Calculated properties

With EAM (force field), we obtain for MoCu2Au2 (space group P-3m1) a shear modulus (VRH average) of 29.21 GPa, a polycrystalline Young's modulus (Hill) of 81.50 GPa, a C11 of 181.5 GPa, a C12 of 121.7 GPa, a C13 of 93.21 GPa and a C33 of 187.5 GPa.
Calculations on Hf₄GeC₃ (space group #221) with PET-OMAD-S (machine-learned potential) yield a shear modulus (VRH average) of 117.2 GPa, a polycrystalline Young's modulus (Hill) of 300.3 GPa, a largest normal-mode wavenumber at the simulation cell's Brillouin-zone center of 447.0 cm-1, a ΔE_mix vs. Fm-3m HfC and Fm-3m HfGe of 393.7 meV atom⁻¹, a ν (Hill average) of 0.281 and a longitudinal sound speed in the polycrystalline material of 5.640 km/s.
With r²SCAN+D3(BJ), we obtain for LiSe₃S₅ (space group #1) a shear modulus (VRH average) of 10.80 GPa, a polycrystalline Young's modulus (Hill) of 28.03 GPa, a largest normal-mode wavenumber at the simulation cell's Brillouin-zone center of 652.4 cm-1, a ΔE_mix vs. C2/m LiSe₈ and C2/m LiS₈ of 12.84 meV atom⁻¹ and a ν (Hill average) of 0.297.
Calculations on Ag2ZnSiS2TeSe (space group Cm) with MACE-MPA-0 (machine-learned potential) yield a shear modulus (VRH average) of 14.63 GPa, a polycrystalline Young's modulus (Hill) of 39.66 GPa, a largest normal-mode wavenumber at the simulation cell's Brillouin-zone center of 417.0 cm-1, a ΔE_mix vs. Fmm2 Ag₂ZnSiS₂Se₂ and Fmm2 Ag₂ZnSiS₂Te₂ of -0.174 meV atom⁻¹, a ν (Hill average) of 0.355 and a longitudinal sound speed in the polycrystalline material of 3.638 km/s.
With BEEF-vdW, we obtain for LiYPdSn (space group #216) a shear modulus (VRH average) of 38.23 GPa, a polycrystalline Young's modulus (Hill) of 98.64 GPa, a C11 of 113.7 GPa, a C12 of 60.65 GPa and a C44 of 48.85 GPa.
With SevenNet-0+D3(BJ) (machine-learned potential), we obtain for BaMgSe₂O₆ (space group #148) a shear modulus (VRH average) of 23.76 GPa, a polycrystalline Young's modulus (Hill) of 62.68 GPa, a C11 of 126.9 GPa, a C12 of 51.52 GPa, a C13 of 30.71 GPa and a C33 of 70.30 GPa.
With SG4, we obtain for Rb2PoBr6 (space group I4/m) a shear modulus (VRH average) of 3.27 GPa, a polycrystalline Young's modulus (Hill) of 8.53 GPa, a C11 of 13.07 GPa, a C12 of 3.35 GPa and a C13 of 5.11 GPa.
With GGA-PBEsol, we obtain for In₄NAs₂Bi (space group #82) a shear modulus (VRH average) of 21.36 GPa, a polycrystalline Young's modulus (Hill) of 57.27 GPa, a C11 of 81.26 GPa, a C12 of 50.02 GPa, a C13 of 50.01 GPa and a C33 of 77.34 GPa.
With GGA-PBEsol, we obtain for InGaV2O8 (space group C2/m) a shear modulus (VRH average) of 49.23 GPa, a polycrystalline Young's modulus (Hill) of 125.2 GPa, a largest normal-mode wavenumber at the simulation cell's Brillouin-zone center of 942.9 cm-1, a ΔE_mix vs. Cmcm InVO₄ and Cmcm GaVO₄ of -0.958 meV atom⁻¹, a ν (Hill average) of 0.272 and a longitudinal sound speed in the polycrystalline material of 5.857 km/s.
With MACE-MPA-0 (machine-learned potential), we obtain for Nb₂MoZn (space group #123) a shear modulus (VRH average) of 63.32 GPa, a polycrystalline Young's modulus (Hill) of 169.1 GPa, a C11 of 272.6 GPa, a C12 of 140.2 GPa, a C13 of 117.9 GPa and a C33 of 244.0 GPa.
With GFN1-xTB (tight binding), we obtain for Pd₇Cd (space group #225) a shear modulus (VRH average) of 16.88 GPa, a polycrystalline Young's modulus (Hill) of 48.44 GPa, a C11 of 138.3 GPa, a C12 of 117.5 GPa, a C44 of 23.29 GPa and a ν (Hill average) of 0.435.
Calculations on Y₃AuCu₂ (space group #123) with PET-MAD-S 1.6 (machine-learned potential) yield a shear modulus (VRH average) of 32.27 GPa, a polycrystalline Young's modulus (Hill) of 84.52 GPa, a C11 of 117.6 GPa, a C12 of 51.34 GPa, a C13 of 52.90 GPa and a C33 of 116.5 GPa.
With PET-OMat-S (machine-learned potential), we obtain for RuNiAgAl₂ (space group #107) a shear modulus (VRH average) of 68.01 GPa, a polycrystalline Young's modulus (Hill) of 175.8 GPa, a C11 of 222.0 GPa, a C12 of 112.7 GPa, a C13 of 106.4 GPa and a C33 of 185.0 GPa.
With MACE-MPA-0 (machine-learned potential), we obtain for MnPd₅ (space group #123) (remark: not the ground state) a shear modulus (VRH average) of 49.73 GPa, a polycrystalline Young's modulus (Hill) of 133.7 GPa, a C11 of 214.0 GPa, a C12 of 78.53 GPa, a C13 of 132.6 GPa and a C33 of 172.8 GPa.
Calculations on Ca₂PdGe (space group #38) with PET-MAD-S 1.6 (machine-learned potential) yield a shear modulus (VRH average) of 20.81 GPa, a polycrystalline Young's modulus (Hill) of 54.57 GPa, a ν (Hill average) of 0.311, a longitudinal sound speed in the polycrystalline material of 4.201 km/s, a transverse sound velocity vt of the polycrystalline aggregate of 2.200 km/s and a Debye temperature from elastic constants of 250.5 K.
With GGA-PBEsol, we obtain for ZrSn2O6 (space group P-31m) a shear modulus (VRH average) of 94.91 GPa, a polycrystalline Young's modulus (Hill) of 244.6 GPa, a C11 of 337.1 GPa, a C12 of 155.9 GPa and a C13 of 142.2 GPa.
Calculations on Rb₂KTlCl₄ (space group #10) with GGA-PBEsol yield a shear modulus (VRH average) of 8.61 GPa, a polycrystalline Young's modulus (Hill) of 22.37 GPa, a ν (Hill average) of 0.300, a longitudinal sound speed in the polycrystalline material of 2.933 km/s and a transverse sound velocity vt of the polycrystalline aggregate of 1.569 km/s.
With MACE-MPA-0 (machine-learned potential), we obtain for Zr2Ru3GeSi3 (space group Amm2) a shear modulus (VRH average) of 59.97 GPa, a polycrystalline Young's modulus (Hill) of 162.1 GPa, a ν (Hill average) of 0.351, a longitudinal sound speed in the polycrystalline material of 5.890 km/s, a transverse sound velocity vt of the polycrystalline aggregate of 2.819 km/s and a Debye temperature from elastic constants of 376.8 K.
With MACE-MPA-0 (machine-learned potential), we obtain for Rh₂AlSi₂ (space group #164) a shear modulus (VRH average) of 61.31 GPa, a polycrystalline Young's modulus (Hill) of 165.6 GPa, a C11 of 261.3 GPa, a C12 of 113.4 GPa, a C13 of 151.6 GPa and a C33 of 329.0 GPa.
Calculations on In₂Ga₂AlAs₅ (space group #160) with PET-OMat-S (machine-learned potential) yield a shear modulus (VRH average) of 30.78 GPa, a polycrystalline Young's modulus (Hill) of 77.78 GPa, a C11 of 99.66 GPa, a C12 of 33.94 GPa, a C13 of 28.70 GPa and a C33 of 111.3 GPa.
Calculations on Sc₃N₂ (space group #166) with PET-OMat-S (machine-learned potential) yield a shear modulus (VRH average) of 35.33 GPa, a polycrystalline Young's modulus (Hill) of 96.14 GPa, a C11 of 265.4 GPa, a C12 of 70.39 GPa, a C13 of 36.65 GPa and a C33 of 224.6 GPa.
With GGA-PBEsol, we obtain for LaZrPd₂Sb₂ (space group #164) a shear modulus (VRH average) of 39.79 GPa, a polycrystalline Young's modulus (Hill) of 105.8 GPa, a C11 of 197.3 GPa, a C12 of 86.24 GPa, a C13 of 69.97 GPa and a C33 of 120.2 GPa.
With PET-OMat-S (machine-learned potential), we obtain for TaNb₃Ga₂B₂ (space group #8) a shear modulus (VRH average) of 89.01 GPa, a polycrystalline Young's modulus (Hill) of 224.0 GPa, a largest normal-mode wavenumber at the simulation cell's Brillouin-zone center of 667.7 cm-1, a ΔE_mix vs. R3m Ta₂GaB and R3m Nb₂GaB of 1.353 meV atom⁻¹, a ν (Hill average) of 0.259 and a longitudinal sound speed in the polycrystalline material of 5.710 km/s.
With SevenNet-0 (machine-learned potential), we obtain for In₃Al₂P₂Sb₃ (space group #160) a shear modulus (VRH average) of 16.67 GPa, a polycrystalline Young's modulus (Hill) of 44.59 GPa, a C11 of 69.15 GPa, a C12 of 34.77 GPa, a C13 of 32.40 GPa and a C33 of 74.90 GPa.